[HSE06 hybrid DFT] Ta₂AlC MAX phase(112̄0) surface, 7.7 Å film: calculated electronic band gap = 0.00 eV; vs experiment: bulk Ta2AlC (211 MAX phase, P63/mmc): band gap = 0 eV (a metal, no gap)